CoPbH3 (Cmcm) by rVV10 -> average DOS within approximately ±0.2 eV of the Fermi level 0.468 states/eV per atom
18R-ZnS (R3m) by PBE -> a-axis length 3.849 angstrom, lattice parameter c 56.64 angstrom, theoretical density 4.008 g/cc, nearest-neighbor distance averaged over all atoms 2.357 angstrom, shortest Zn nearest-neighbor distance 2.357 angstrom; vs experiment: a = 3.82, c = 65.52 Å (21R); ZnS (phase not stated): density = 4.09 g/cm³ (298 K, CVD)
SnGe2SiO8 (Imm2), +3% biaxial strain in the (100) plane by PBEsol -> ΔE vs. the undeformed cell 28.99 meV atom⁻¹, half-trace of the in-plane stress tensor (compression negative) 15.22 GPa
ordered Cd₀.₁₂₅Hg₀.₁₂₅Zn₀.₇₅S (P3m1), shear strain of +6.75% between the [112̄0] and [11̄00] directions by PBE -> directional harmonic mean hole mass ⟨1/m_h*⟩⁻¹ 0.464 m_0
ordered Sn₀.₂₅Si₀.₇₅O₂ (C2), -1.2% isotropic strain within the (001) plane by MACE-MPA-0 (machine-learned potential) -> half-trace of the in-plane stress tensor (compression negative) -0.389 GPa
BaReO₃ (P6₃mc), +2% isotropic strain within the (0001) plane by PET-OMAD-S (machine-learned potential) -> ΔE vs. the undeformed cell 4.482 meV atom⁻¹, half-trace of the in-plane stress tensor (compression negative) 2.249 GPa
PbSiC₂ (I4̄2d) by PBE -> formation energy from the elements 0.62 eV/atom
ordered MgS₀.₅Te₀.₅ (P3m1) by PET-OMAD-S (machine-learned potential) -> average volume per atom 27.5 Å³ per atom
D022 titanium trialuminide (I4/mmm) by SCAN -> average DOS within approximately ±0.2 eV of the Fermi level 0.414 states/eV per atom, Fermi velocity averaged over the Fermi surface 4.957 10⁵ m/s
Ca₃PbO (Pm3̄m), at the lattice parameters of Ba₃PbO by MACE-MPA-0 (machine-learned potential) -> Voigt–Reuss–Hill shear modulus 12.17 GPa, E_VRH 18.34 GPa, elastic constant C11 12.78 GPa, elastic constant C12 -0.25 GPa, elastic constant C44 18.46 GPa, Poisson's ratio (Hill) -0.246
Au₂NiAg (F4̄3m) by PBEsol -> formation energy from the elements 0.18 eV/atom
W3Ta5 (Cmm2), on the lattice of W3Mo5 by PBEsol -> average DOS within approximately ±0.2 eV of the Fermi level 0.764 states/eV per atom
wurtzite BAs (P63mc), -1.2% biaxial strain in the (0001) plane by PBEsol -> lowest zone-center optical phonon frequency (negative if imaginary) 130.7 cm-1, average high-frequency dielectric constant 9.668
InF3 (R-3c) by optB88-vdW -> calculated smallest direct gap 3.808 eV; vs experiment: band gap = 8.2 eV
Ge₂SiN₄ (Pm), [010] axis strained uniaxially by +2% by LDA -> calculated smallest direct gap 3.104 eV
KYHf₂O₆ (Amm2) by RPBE -> electron effective mass m* 1.24 m_0